DFT results

ZnCu2Al3 (space group P4/mmm) by r2SCAN meta-GGA => atomic volume 13.9 Å³ per atom
V2Sn2S3Se5 (space group P3m1), spins ferromagnetic by DFT-LDA => magnetic moment 0.18 μ_B/atom
LuMn6Se8 (space group Fm-3m), uniaxial strain ε = +2% along [111] by HSE06 hybrid DFT (remark: not the ground state) => magnetic moment 1.93 μ_B/atom
AlMoN2 (space group P-3m1) by optB86b-vdW => atomic volume 9.2 Å³ per atom
U2Cu4Bi5 (space group I4/mmm) by PBEsol+D3(BJ) (remark: not the ground state) => E_f 0.18 eV atom⁻¹
Cd4ZnHgTe6 (space group P1) by mTASK => calculated smallest valence-to-conduction band gap at the same k-point 1.579 eV
molybdenum trisulphide (space group P63) by DFT (PBEsol) => calculated smallest valence-to-conduction band gap at the same k-point 0.334 eV
Rh5Al3 (space group Cmmm) by PET-MAD-S 1.6 (machine-learned potential) => bulk modulus 205 GPa
Fe3Ir3Co8 (space group Cmmm) by DFT (PBEsol) => density of states within about 0.4 eV of the Fermi energy 1.300 states/eV per atom, spin polarisation in the vicinity of the Fermi level -19.61 %, maximum spin magnetic moment on a single atom 2.550 μ_B
ZnPbO3 (space group R32) by r2SCAN meta-GGA => atomic volume 12.3 Å³ per atom
GdCu2Ge2 (space group I4/mmm) by r2SCAN meta-GGA => magnetic moment 1.41 μ_B/atom
Ca3Y (space group Cmmm), at a pressure of 8 GPa by TPSS => density of states within about 0.2 eV of the Fermi energy 1.460 states/eV per atom, Fermi-surface average of v_F 1.692 10⁵ m/s
C5H6O2 (space group P21/c) by PET-OMAD-S+D3(BJ) (machine-learned potential) (remark: without LO-TO splitting) => highest Γ-point phonon frequency 3091 cm-1
Pd2TeSe3 (space group Pc), +1.5% biaxial strain in the (010) plane by HSE06 hybrid DFT => density of states within about 0.4 eV of the Fermi energy 0.443 states/eV per atom
InGe (space group F-43m) by AM05 => density of states within about 0.2 eV of the Fermi energy 0.680 states/eV per atom, Fermi-surface average of v_F 6.876 10⁵ m/s, C11 40.27 GPa, C12 43.55 GPa, C44 -0.69 GPa
Ru6PtNi2 (space group P-3m1), at 6 GPa by PET-OMat-S (machine-learned potential) => atomic volume 13.2 Å³ per atom
ordered Na0.5Li0.5ScS2 (space group P3m1), (0001)-plane biaxial strain: -3% by r2SCAN meta-GGA => orientationally averaged effective hole mass (harmonic average) 0.510 mₑ, E(ε) − E(0) 17.75 meV/atom, direction-averaged in-plane stress σ_ip (positive for tension) -5.121 GPa
HfNAt (space group Pmmn) by r²SCAN+D3(BJ) => E_f -1.73 eV atom⁻¹
Cu2As2O7 (space group C2/m) by DFT-LDA => calculated band gap 0.00 eV
MnCoLi2 (space group P4/mmm) by HSE06 hybrid DFT (remark: doubtful: the cell is unstable against strain in DFT) => C11 56.69 GPa, C12 80.36 GPa, C13 6.94 GPa, C33 90.48 GPa, C44 14.59 GPa
RhC6N6H3 (space group P-31m), -2.4% biaxial strain in the (0001) plane by GLLB-SC => calculated band gap 7.57 eV
Ti2Ru4Ni2Al3Si (space group I4mm), (001)-plane biaxial strain: -2% by r2SCAN meta-GGA => a-axis length 4.184 angstrom, lattice constant c 17.51 angstrom, ρ 7.869 g/cm3, average nearest-neighbour interatomic distance 2.515 angstrom, shortest Al nearest-neighbour distance 2.500 angstrom, maximum distance from Al to its first-shell neighbors 3.043 angstrom
ordered Sr0.5Ca0.5Sn0.75Ge0.25N (space group Pm) by DFT (PBEsol) => E_f -0.59 eV atom⁻¹
SrZrF6 (space group R-3) by HSE06 hybrid DFT => calculated smallest valence-to-conduction band gap at the same k-point 9.384 eV